When Ru(acac)3 adsorbed on Ru(10-15) precovered with 4.1 CH3 per nm² (1.69 nm² cell, acac: acetylacetonate) is calculated with optB88-vdW//rev-vdW-DF2 (remark: the same calculation in rev-vdW-DF2 missed its lab check on clean surfaces), the chemisorption or physisorption energy (negative if bound) is -3.34 eV and the adsorption energy relative to that on the clean surface (positive = destabilized) is 2.29 eV.
When an O atom (bonded to 3 In; 2.95 Å from the defect) at interstitial H (charge -1; as H on metal; nearest metals In at 1.9 Å, In at 2.0 Å, In at 2.9 Å, In at 3.1 Å and In at 3.3 Å) in amorphous InZnO_x (In/Zn = 5/1) is calculated with HSE06 on r2SCAN geometries (remark: such values missed their lab check; a learned potential made the glass; usually not the lowest form at this charge; includes a lasting rearrangement of the glass), the ¹⁷O quadrupole coupling constant (C_Q) is 3.41 MHz.
When a Bi atom occupying a Sr lattice site in cubic perovskite strontium titanium oxide is calculated with DD-RSH-CAM (remark: a further charge may be stable), the most positive thermodynamically stable charge state is 1 e and the lowest stable charge state is 0.00 e.
We ran r2SCAN+rVV10 on the reaction BCl3(g) → BCl2* + Cl* (dissociative adsorption; BCl2 goes to the Ge atom and Cl to the Sn atom) at the two atoms of one dimer (bare Ge and bare Sn) on otherwise H-covered Ge(001)-2×1 (2.56 nm² cell) and found that its ZPE(adsorbed state before reaction) − ZPE(separated reactants) is 0.01 eV and its zero-point correction to ΔE_rxn, from the separated reactants to the product is 0.01 eV.
We ran DFT-r2SCAN on Ti substituting for W at the coincidence interface of tetragonal WSi2(110) with Ti-terminated TiN(111) (1 solute per 0.71 nm², 4:9 surface unit cell match, twist angle 0.2°, TiN strain 1.2% and 0.4%) (remark: this method missed its lab check; an idealized interface, with no sites tried inside the TiN; the conductor would break within itself first) and found that its free-surface minus interface segregation energy per solute atom (Rice-Wang, negative = embrittling), with the solute on the TiN fracture surface is 2.09 eV and its shift in the work of separation per unit interface area due to segregation, for cleavage leaving the solute on TiN is 0.47 J/m².
We ran r2SCAN ΔSCF on r2SCAN+rVV10 geometries on a C atom (bonded to 4 F) of intact adsorbed CF4 on F-terminated monoclinic HfO2(001) (7.6 bridging F/nm²) (adsorbed at a surface density of 0.95 × 10¹⁴ per cm²) (remark: its lab check passed, but had no case like this; one of several forms of this termination; the surface is metastable, as it has a lower form) and found that its C 1s BE (vs. E_vac of the adsorbate-free surface, one-point calibration to experiment) is 301.40 eV.
When a surface Ta atom (bonded to 10 Ta, and to 2 O of the adsorbate; 0.1 Å above the adsorbate-free surface's top heavy atom) beside reacted O2 (split into 2 × O (on Ta)) on clean Ta(110) (adsorbed at a surface density of 0.81 × 10¹⁴ per cm²) is calculated with r2SCAN ΔSCF on r2SCAN+rVV10 geometries (remark: other products may be lower), the Ta 4f7/2 BE (vs. EF, one-point calibration to experiment) is 22.74 eV, the Ta 4f7/2 relative binding energy (substrate line set to zero) is 1.17 eV, the Ta 4f7/2 BE shift from the substrate line (initial-state part only) is 1.23 eV and the ΔBE_final(Ta 4f7/2) vs. substrate peak is -0.06 eV.
When randomly distributed W_Al substitutional defects in Al3Sc (scandium trialuminide) [No. 221] (c = 2.9/100 per lattice site, or 4% relative to Al sites only) is calculated with DFT-PBEsol, the r.m.s. atomic displacement √⟨u²⟩ relative to the lattice sites is 0.05 Å and the maximum principal strain across cells, referenced to the volume-matched perfect crystal, with an uncertainty of up to 2 percentage points is 0.3 %.
When the aqueous cleavage of the Zn-O bond of Zn(OH)(H2O)2-OZn(OH)(H2O)2 (a cluster model of an oxide of In, Ga, Zn or Sn, such as IGZO or ITO) by HF2⁻ with NH4⁺ (3 additional explicit water molecules, 1 M preassociated etchant, incoming ligand binds to the metal first) is calculated with ωB97M-V/C-PCM//B3LYP-D4 (remark: this method missed its lab check; includes the metal's uptake of water; the metal may hold too few waters; forms with a further bridge, which can be much lower, were left out), the Gibbs energy change ΔG for forming the prereaction complex from the separated reactants at 25 °C is -50.4 kJ/mol, the first transition-state free energy referenced to the reactants at infinite separation (zinc–fluorine bond formation, 25 °C) is -29.5 kJ/mol, the ΔG of TS2 vs. separated reactants (Zn–O cleavage, 25 °C) is -22.2 kJ/mol and the Gibbs free energy change from the separated reactants to the product complex at 25 °C is -45.0 kJ/mol.
When a B atom occupying a Si lattice site in ZrSi2 (zirconium disilicide) [No. 63] (Si 4c site with nearest-neighbor Si at 2.60 Å) is calculated with RPBE (remark: not checked against measurements), the ΔEf relative to the most stable B site (Si-rich limit set by E_f = 0 for a native defect) is 1.36 eV.
We ran r2SCAN-D4//ωB97X-D3(BJ) on the gas-phase dissociative electron attachment e⁻ + Co(CO)2(NO)(NMe3) → Co(CO)(NO)(NMe3)⁻ + CO (remark: not checked against measurements) and found that its thermodynamic energy threshold E_thr at 0 K is 1.28 eV.
When an In atom (bonded to 6 O; 3.33 Å from the defect) at interstitial H (charge -1; as H on metal; nearest metals Ga at 1.6 Å, In at 2.8 Å, In at 3.1 Å, In at 3.3 Å and Ga at 3.3 Å) in amorphous In-Ga-Zn oxide (In:Ga:Zn = 4:1:1) is calculated with DFT-r2SCAN (remark: such values missed their lab check, which had only other elements; a learned potential made the glass; usually not the lowest form at this charge), the quadrupole coupling constant C_Q of ¹¹⁵In is 205 MHz and the electric-field-gradient (EFG) asymmetry η is 0.53.
When a Zn atom (bonded to 4 O; 3.14 Å from the defect) at interstitial H (charge +1; as a hydroxyl; nearest metals Zn at 2.3 Å, Zn at 2.4 Å, Zn at 2.4 Å, Ga at 2.6 Å and Zn at 3.1 Å) in amorphous GaZnO_x (Ga/Zn = 1/5) is calculated with DFT-r2SCAN (remark: not checked against measurements; a learned potential made the glass; includes a lasting rearrangement of the glass; without the cell's charged background, about 0.2 eV higher per unit of positive charge; with the core hole its sign may differ), the initial-state Zn 1s core-level shift (CLS) from the mean Zn binding energy in the defect-free film is 0.49 eV and the Zn 1s BE shift (initial state only, same atom, defective minus pristine) is 0.13 eV.
We ran G0W0@ωB97X-D3(BJ)//ωB97X-D3(BJ) on gaseous VCl3(NiPr2) (name: trichloro(diisopropylamido)vanadium) (remark: not checked against measurements) and found that its binding energy of occupied level 1 counted down from the HOMO, degenerate levels counted once is 9.0 eV, its binding energy of occupied level 2 counted down from the HOMO, degenerate levels counted once is 9.5 eV, its binding energy of occupied level 3 counted down from the HOMO, degenerate levels counted once is 9.8 eV, its binding energy of occupied level 4 counted down from the HOMO, degenerate levels counted once is 10.9 eV, its binding energy of occupied level 5 counted down from the HOMO, degenerate levels counted once is 11.2 eV and its binding energy of occupied level 6 counted down from the HOMO, degenerate levels counted once is 11.6 eV.
When N on P's site next to interstitial H in zinc-blende GaP [F-43m] (charge +1, C3v symmetry, atom: the defect's N, with 1 H and 3 Ga as neighbours) is calculated with DFT-r2SCAN, the largest eigenvalue of the on-site force-constant matrix (all other atoms held fixed) is 43.9 eV/Å², the on-site force constant along the intermediate principal axis (all other atoms fixed) is 12.2 eV/Å² and the on-site force constant along the softest direction (all other atoms fixed) is 12.2 eV/Å².
When C on N's site next to Ca on Al's site in wurtzite AlN [P63mc] (charge +1, spin 1/2, about Cs symmetry, nucleus: Al with 3 N at 1.87 Å and 1 C at 1.97 Å, 3.3 Å from the atom with the most spin) is calculated with r2SCAN on HSE06 geometries (remark: this charge is never the stable one), the ²⁷Al nuclear quadrupole coupling constant (NQCC) is 3.68 MHz and the Voronoi atomic spin population ρ is 0.000 electrons.
When a Ga atom (bonded to 4 O; 3.27 Å from the defect) at interstitial H (charge -1; as a hydroxyl; nearest metals In at 2.6 Å, In at 2.6 Å, Ga at 2.7 Å, Ga at 2.8 Å and Ga at 3.0 Å) in amorphous In-Ga-Zn-O (In:Ga:Zn = 1:2:1) is calculated with HSE06 on r2SCAN geometries (remark: such values missed their lab check; a learned potential made the glass; metals trap two of the electrons, and in HSE06 such forms are almost never as stable as charge +1; includes a lasting rearrangement of the glass; the sign means little, as η is near 1), the quadrupole interaction constant C_Q of the ⁷¹Ga nucleus is 18.7 MHz.
We ran DFT-HSE06 on Se at a substitutional site adjacent to As at a substitutional site in diamond cubic silicon [No. 227] (charge 0, spin 1/2, about C3v symmetry, nucleus: Si with 4 Si at 2.36 Å, 4.46 Å from the atom with the most spin, mean of 3 alike) (remark: probably depends on the cell's size) and found that its Voronoi atomic spin population ρ is 0.002 electrons and its PAW-sphere s spin population of the atom is 0.001 electrons.
When gaseous Ir(SiH2Cl)(hfac)Cl(CO)2 (hfac: hexafluoroacetylacetonate) is calculated with ωB97X-D3(BJ), the electric dipole moment is 2.45 D.
We ran rev-vdW-DF2//r2SCAN+rVV10 on the etch step (*N)2(*NH)SiF + HF(g) → (*N)2SiF2···*NH2 (HF adding across the Si-N back bond (to *NH), with a neighbouring group of the surface as the proton's relay) on OH/NH-terminated β-Si3N4(0001) (6.0 OH/nm², 6.0 NH/nm²) (cell area 1.50 nm²) (remark: not checked against measurements; the surface is metastable, as it has a lower form) and found that its adsorption energy ΔE_ads of the unreacted species (more negative = more strongly bound) is -0.58 eV.
We ran PBE0-D3(BJ)/SMD//B3LYP-D4 on the aqueous cleavage of the Si-Si bond of SiF3-Si(SiH3)(GeH3)2 (a cluster model of SiGe) by F⁻ (3 further explicit waters, etchant at 1 mol/L, associative path) (remark: this method missed its lab check; no saddle was found, so a constrained structure stands in for it) and found that its first transition-state free energy referenced to the reactants at infinite separation (silicon–fluorine bond formation, 25 °C) is 35.3 kJ/mol.
When the F–vacancy complex in Nb (niobium metal) [No. 229] (nearest neighbors of F: 5 Nb) is calculated with DFT-r2SCAN, the shortest F-Nb interatomic distance is 2.26 Å and the off-center displacement of F from the vacancy at the nearest ideal Nb site is 1.32 Å.
When the Se PKA in WSe2 (tungsten diselenide) (2H polytype, 3-fold W-coordinated, 150-atom supercell at 0 K, r2SCAN+rVV10 lattice constants, recoil along [-1 0.04 0.96 0.42], 4° from the nearest bond direction, impact parameter 0.2 Å to the W atom 2.5 Å ahead) is calculated with r2SCAN molecular dynamics, the maximum kinetic energy of any atom other than the PKA at a recoil energy of 6.91 eV is 3.5 eV, the maximum kinetic energy of any atom other than the PKA at a recoil energy of 11.9 eV is 6.6 eV, the maximum kinetic energy of any atom other than the PKA at a recoil energy of 17.2 eV is 10.1 eV, the maximum kinetic energy of any atom other than the PKA at a recoil energy of 20.6 eV is 12.5 eV, the maximum kinetic energy of any atom other than the PKA at a recoil energy of 24.8 eV is 15.5 eV and the maximum kinetic energy of any atom other than the PKA at a recoil energy of 29.7 eV is 19.0 eV.
We ran BEEF-vdW on rescaled rev-vdW-DF2 geometries on N absorbed interstitially just under the Si-terminated NbSi2(10-12) surface (N areal density 1.0 nm⁻², energetically preferred site between 2.15 and 4.3 Å deep) (remark: the same calculation in rev-vdW-DF2 missed its lab check on pure metals) and found that its energy of absorption per N atom from NH3 gas with release of 3/2 H2 gas (negative if exothermic) is 2.29 eV and its relative energy vs. surface N is 2.57 eV.
We ran G0W0@ωB97X-D3(BJ)//ωB97X-D3(BJ) on gaseous MoCp(OMe)2 (name: (cyclopentadienyl)dimethoxomolybdenum) (remark: not checked against measurements) and found that its binding energy of occupied level 19 counted down from the HOMO, degenerate levels counted once is 18.3 eV, its binding energy of occupied level 20 counted down from the HOMO, degenerate levels counted once is 21.6 eV, its binding energy of occupied level 21 counted down from the HOMO, degenerate levels counted once is 22.9 eV, its binding energy of occupied level 22 counted down from the HOMO, degenerate levels counted once is 27.2 eV and its binding energy of occupied level 23 counted down from the HOMO, degenerate levels counted once is 29.7 eV.
When the reaction SiH3Cl* → SiH2Cl* + H* on Ru/Si-terminated CsCl-type RuSi(110) precovered with 14.4 Si per nm² (0.97 nm² cell) is calculated with optB88-vdW//rev-vdW-DF2 (remark: the same calculation in rev-vdW-DF2 missed its lab check on clean surfaces' barriers), the activation barrier relative to the adsorbed reactant is 0.80 eV and the Ea,app (from the gas-phase reactant) is 0.41 eV.
When an ordered monolayer of the thiol C6H6S (R-SH → RS* + H*, R = phenyl, H* on a surface anion) on adsorbate-free MgO(100) (packing density 3.25 molecules/nm², 2 per supercell) is calculated with r2SCAN+rVV10 on rev-vdW-DF2 geometries (remark: this kind of calculation missed its lab check; such changes were mostly too negative; protons moved, so the layer isn't quite the equation's product), the WF shift vs. uncoated substrate (flat-band vacuum-level step) is 0.58 eV.
We ran DFT-r2SCAN on an O atom (bonded to 4 In; 3.00 Å from the defect) at an O vacancy (charge +2; the missing O was bonded to 4 In; nearest metals In at 2.2 Å, In at 2.4 Å, In at 2.5 Å, In at 2.8 Å and Zn at 3.3 Å) in amorphous In-Ga-Zn-O (In:Ga:Zn = 3:1:1) (remark: such values missed their lab check; a learned potential made the glass; includes a lasting rearrangement of the glass; the sign means little, as η is near 1) and found that its ¹⁷O quadrupole coupling constant (C_Q) is -2.58 MHz and its electric-field-gradient (EFG) asymmetry η is 0.99.
When an ordered monolayer of the alkyne C8H6 (Ge-H* + R-C≡CH → Ge-CH=CHR*, R = phenyl) on Ge(111):H (1 H per topmost Ge) (packing density 4.81 molecules/nm², 2 per supercell) is calculated with rev-vdW-DF2 (remark: this kind of calculation missed its lab check), the coating thickness t (highest atom of the surface before coating to highest atom of the monolayer, H ignored) is 7.0 Å.
We ran LAK on r2SCAN geometries on an O atom (bonded to 1 In and 3 Zn at 1.97 to 2.07 Å) in amorphous InZnO_x (In/Zn = 1/3) (defect-free quenched configuration #7) (remark: such values missed their lab check; a learned potential made the glass) and found that its ¹⁷O quadrupole coupling constant (C_Q) is -3.15 MHz.
When the W deposition reaction WF6(g) + 3/2 (CH3)3CNH2(g) → W(s) + 9/8 CH3C(CH2)CH3(g) + 3/2 HCN(g) + 6 HF(g) is calculated with rev-vdW-DF2 (remark: this method missed its lab check, putting depositions too far uphill), the ZPE-uncorrected reaction energy (electronic energies only) is 7.38 eV, the ΔG_rxn (200 °C, each gas at 1 bar) is 2.59 eV, the ΔG_rxn (300 °C, each gas at 1 bar) is 1.69 eV and the ΔG_rxn (400 °C, each gas at 1 bar) is 0.78 eV.
We ran harmonic transition-state theory on rev-vdW-DF2 on the reaction Al(CH3CH(CH2)CH3)(Me-amd)* → Al(CH3CH(CH2)CH3)* + Me-amd* on Al/Cu-terminated η2-CuAl(001) (axes b < c < a) (Me-amd: N,N'-dimethylacetamidinate) (remark: this method missed its lab check on barriers; a much lower path may exist) and found that its log10 of the forward rate constant in s⁻¹ at 200 °C is 2.5, its log10 of the forward rate constant in s⁻¹ at 300 °C is 4.5, its log10 of the forward rate constant in s⁻¹ at 400 °C is 6.0 and its log10 of the reverse rate constant in s⁻¹ at 300 °C, per site at unit coverages is 6.9.